| crystal | case | method | remark | result |
|---|---|---|---|---|
| formation of [Ge(C2H4O2)(OH)4]²⁻ and 2 H2O from [Ge(OH)6]²⁻ and C2H6O2 in aqueous solution | ligand, in any protonation state: ethylene glycol | DLPNO-CCSD(T)/CBS//B3LYP-D4 plus ωB97M-V/SMD solvation with no outer waters | not checked against measurements, and ωB97M-V/SMD's mean absolute error on binding constants is 9.3 log units | logarithm of the equilibrium constant (log_10 K) at 25 °C 4.5 |
| the aqueous equilibrium [As(C2H4NO2)(OH)5]⁻ + C2H5NO2 ⇌ [AsO(C2H4NO2)2(OH)2]⁻ + 2 H2O | ligand, in any protonation state: glycinate | r2SCAN-D4/SMD//B3LYP-D4 with no outer waters | not checked against measurements, and ωB97M-V/SMD's mean absolute error on binding constants is 9.3 log units | logarithm of the equilibrium constant (log_10 K) at 25 °C -2.2 |
| [MoO(OH)3(H2O)](aq) + C2H2O4(aq) = [MoO(C2O4)(OH)(H2O)2](aq) + H2O | ligand, in any protonation state: oxalate | r2SCAN-D4/SMD//B3LYP-D4 with 12 explicit outer waters | not checked against measurements, and ωB97M-V/SMD's mean absolute error on binding constants is 2.5 log units | logarithm of the equilibrium constant (log_10 K) at 25 °C 6.3 |
| solution-phase reaction [VO2(OH)2]⁻ + C6H6O2 ⇌ [VO(C6H4O2)(OH)2(H2O)]⁻ in water | ligand, in any protonation state: catecholate | DLPNO-CCSD(T)/CBS//B3LYP-D4 plus ωB97M-V/SMD solvation with no outer waters | not checked against measurements, and ωB97M-V/SMD's mean absolute error on binding constants is 9.3 log units; a large T1 diagnostic | logarithm of the equilibrium constant (log_10 K) at 25 °C -5.5 |
| [Ge(C2H4NO2)(OH)4]⁻ + C2H5NO2 = [Ge(C2H4NO2)2(OH)3]⁻ + H2O (aqueous) | ligand, in any protonation state: glycinate | r2SCAN-D4/SMD//B3LYP-D4 with no outer waters | not checked against measurements, and ωB97M-V/SMD's mean absolute error on binding constants is 9.3 log units | logarithm of the equilibrium constant (log_10 K) at 25 °C -0.3 |
| reaction of aqueous ReO3(OH)(H2O) with C2H2O4 to form ReO3(C2HO4)(H2O)2 | ligand, in any protonation state: oxalate | PBE0-D3(BJ)/SMD//B3LYP-D4 with 12 explicit outer waters | not checked against measurements, and ωB97M-V/SMD's mean absolute error on binding constants is 2.5 log units; a species may have a lower form | logarithm of the equilibrium constant (log_10 K) at 25 °C -2.3 |
| the aqueous equilibrium [Hf(OH)2(H2O)6]²⁺ + C2H5NO2 ⇌ [Hf(C2H4NO2)(OH)(H2O)4]²⁺ + 3 H2O | ligand, in any protonation state: acetohydroxamate | ωB97M-V/SMD//B3LYP-D4 with 12 explicit outer waters | not checked against measurements, and ωB97M-V/SMD's mean absolute error on binding constants is 2.5 log units | logarithm of the equilibrium constant (log_10 K) at 25 °C 8.5; ΔG°_rxn(25 °C) -48.4 kJ/mol |